With HSE06, we obtain for Au$_{5}$Zn$_{2}$Al$_{2}$ (C2/m, no. 12) (remark: doubtful: it includes the strain energy of another functional's geometry) a formation enthalpy of -0.27 eV/atom.